amorphous InGaZnO4 (cooled at 3 K/ps), O atom (bonded to 2 Ga and 1 Zn; 2.30 Å from the defect) at an O vacancy holding one H (charge +1; as H on metal; the missing O was bonded to 2 Ga and 1 Zn; nearest metals Ga at 1.7 Å, Zn at 1.8 Å, Ga at 2.1 Å, Zn at 3.6 Å and In at 3.6 Å) | HSE06 on r2SCAN geometries (remark: such values missed their lab check; a learned potential made the glass; includes a lasting rearrangement of the glass; the sign means little, as η is near 1) | C_Q(¹⁷O) 6.28 MHz
Ga2O3 in the amorphous phase, O atom (bonded to 3 Ga; 2.70 Å from the defect) at an O vacancy (charge 0; the missing O was bonded to 3 Ga; nearest metals Ga at 1.3 Å, Ga at 1.8 Å, Ga at 1.9 Å, Ga at 3.2 Å and Ga at 3.4 Å) | HSE06 on r2SCAN geometries (remark: such values missed their lab check; a learned potential made the glass; includes a lasting rearrangement of the glass) | C_Q(¹⁷O) 5.20 MHz
amorphous In-Ga-Zn-O (In:Ga:Zn = 2:2:1), O atom (bonded to 1 In, 1 Ga and 2 Zn; 3.87 Å from the defect) at interstitial H (charge +1; as a hydroxyl; nearest metals Ga at 2.5 Å, Ga at 2.5 Å, In at 2.6 Å, Ga at 2.7 Å and In at 3.1 Å) | LAK on r2SCAN geometries (remark: such values missed their lab check; a learned potential made the glass) | C_Q(¹⁷O) 1.75 MHz